Computed values

Compound & Case & Theory & Remark & Result \\
\hline
Mn substituting for Mo at the coincidence interface of tetragonal MoSi$_2$(110) with Si-terminated 3C-SiC(111) & one impurity atom per 0.71 nm², near-coincidence match of 4:9 surface cells, in-plane rotation 0.1°, misfit accommodated by straining SiC -2% and -2.3% & r2SCAN & not checked against measurements; an idealized interface, with no sites tried inside the SiC & free-surface segregation energy from a substitutional site in bulk MoSi2 (negative if bound) (solute on the MoSi2 fracture surface) -1.36 eV \\
bare Cu(111) & surface Cu atom (bonded to 9 Cu, and to Zr of the adsorbate; 0.1 Å above the adsorbate-free surface's top heavy atom) beside intact adsorbed Zr(NEtMe)4, coverage 0.67 per nm² & r²SCAN ΔSCF on r²SCAN+rVV10 geometries & its lab check passed, but had no case like this & core-level Cu 2p3/2 binding energy (from the Fermi level, calibrated to one measured line) 932.64 eV; core-level Cu 2p3/2 binding-energy shift (relative to the substrate's own line) -0.17 eV; initial-state part of the Cu 2p3/2 shift (relative to the substrate's own line) -0.24 eV; final-state (screening) part of the Cu 2p3/2 shift (relative to the substrate's own line) 0.07 eV \\
surface reaction CHNH_ads → CH_ads + NH_ads on Ni$_2$Al$_3$(10-11), Al termination & - & harmonic transition-state theory on rev-vdW-DF2 & this method missed its lab check on barriers & log10 of the forward rate constant in s⁻¹ (200 °C) -0.6; log10 of the forward rate constant in s⁻¹ (300 °C) 2.0; log10 of the forward rate constant in s⁻¹ (400 °C) 3.8; log10 of the backward rate constant in s⁻¹ (300 °C, per site at unit coverages) -10.2 \\
dissociation of adsorbed MoBr into adsorbed Mo and Br on Si-terminated Mo$_3$Si(110) precovered with 14.8 Si per nm² & simulation cell of 1.35 nm² in the surface plane & r²SCAN+rVV10//rev-vdW-DF2 & the same calculation in rev-vdW-DF2 missed its lab check on clean surfaces' barriers; the surface itself rearranges; the layer has a lower arrangement that the search missed; the layer rearranges into a higher form than its reference, and a lower one may exist; the top lies below the separated reactants or products & activation barrier from the adsorbed reactant 0.75 eV; reverse activation barrier from the separately adsorbed products -0.17 eV \\